DFT results

* atomic F adsorbed on Si-terminated MnP-type RhSi(011) (axes b < a < c) precovered with 7.6 F per nm², 1.58 nm² cell: r2SCAN+rVV10//rev-vdW-DF2 (remark: the same calculation in rev-vdW-DF2 missed its lab check on clean surfaces; the surface itself rearranges; the layer rearranges into a higher form than its reference, and a lower one may exist; an adsorbed state may be short-lived; the search may have missed a lower arrangement of the layer) energy of adsorption (negative = exothermic) -4.94 eV, change in adsorption energy relative to the clean surface (positive = weaker binding) 0.47 eV
* atomic N adsorbed on α-cristobalite SiO2(101) with 4.9 Cl per nm², coverage 0.61 per nm²: RPBE-D3//r2SCAN+rVV10 (remark: not checked against measurements; at best metastable, as a reacted form is lower in r2SCAN+rVV10) adsorption energy, defined as E(adsorbate/surface) − E(surface) − E(free adsorbate) -0.08 eV, energy of adsorption from half an isolated N2 molecule 4.98 eV
* SiH3CH3 adsorbed on Si-terminated C54-TiSi2(111) precovered with 8.8 Si per nm², 1.36 nm² cell: RPBE//rev-vdW-DF2 (remark: the same calculation in rev-vdW-DF2 missed its lab check on clean surfaces) energy of adsorption (negative = exothermic) 0.18 eV
* TaCl5 adsorbed on the Al-terminated Al3Ta(110) surface pre-covered by 7.2 Cl nm⁻², 1.4 nm² cell: rev-vdW-DF2 (remark: this method missed its lab check on clean surfaces; the surface itself rearranges; the layer rearranges into a lower form than its reference; may include a further rebuilding of the surface) energy of adsorption (negative = exothermic) -0.68 eV
* hexafluoroacetylacetone (enol) adsorbed on a free monolayer of h-BN, coverage 0.74 per nm², intact: rev-vdW-DF2//r2SCAN+rVV10 (remark: not checked against measurements) adsorption energy, defined as E(adsorbate/surface) − E(surface) − E(free adsorbate) -0.51 eV
* O3 adsorbed on amorphous Ta2O5 with 4.7 OH per nm², coverage 0.79 per nm², intact: rev-vdW-DF2//r2SCAN+rVV10 (remark: not checked against measurements; the gap nearly closes, so it's sensitive to the cell and method; one small patch, and a learned potential made the glass; the surface is metastable, as it has a lower form) adsorption energy, defined as E(adsorbate/surface) − E(surface) − E(free adsorbate) -0.40 eV
* Cl2 adsorbed on Si0.5Ge0.5(100), with OH on each dimer's Si and H on its Ge, on alternate sides of the row, coverage 0.82 per nm², intact: RPBE-D3//r2SCAN+rVV10 (remark: not checked against measurements; one random arrangement of the alloy; at best metastable, as a reacted form is lower in r2SCAN+rVV10) adsorption energy, defined as E(adsorbate/surface) − E(surface) − E(free adsorbate) -0.35 eV
* pyridine adsorbed on GaN(0001), with H on three in four of the top Ga atoms, coverage 0.95 per nm², intact: rev-vdW-DF2//r2SCAN+rVV10 (remark: not checked against measurements; the slab has an unscreened polarization field; at best metastable, as a reacted form is lower in r2SCAN+rVV10; a bond of the surface opens) adsorption energy, defined as E(adsorbate/surface) − E(surface) − E(free adsorbate) -1.49 eV
* PH3 on clean GaSb(110), coverage 0.63 per nm², intact: r2SCAN+rVV10 (remark: this method missed its lab check) adsorption energy, defined as E(adsorbate/surface) − E(surface) − E(free adsorbate) -0.80 eV
* SiH2I2 on the Si-terminated PtSi(011) surface (axes b < a < c) with a precoverage of 15.8 Si per nm², 1.58 nm² cell: r2SCAN+rVV10//rev-vdW-DF2 (remark: the same calculation in rev-vdW-DF2 missed its lab check on clean surfaces; the search may have missed a lower arrangement of the layer) energy of adsorption (negative = exothermic) -0.62 eV
* BH3 on the hfac-covered Rh(211) surface (1.7 hfac nm⁻²), 1.78 nm² cell, hfac: hexafluoroacetylacetonate: optB88-vdW//rev-vdW-DF2 (remark: the same calculation in rev-vdW-DF2 missed its lab check on clean surfaces; the layer has a lower arrangement that the search missed; the search may have missed a lower arrangement of the layer) energy of adsorption (negative = exothermic) -2.49 eV
* SiH3N(CH3)2 adsorbate on the CoSi(100) slab with mixed Co–Si termination and a pre-existing adlayer of 3.4 N(CH3)2 units per nm², 1.17 nm² cell: rev-vdW-DF2 (remark: this method missed its lab check on clean surfaces; the layer rearranges into a higher form than its reference, and a lower one may exist; it may split as it lands) energy of adsorption (negative = exothermic) -1.16 eV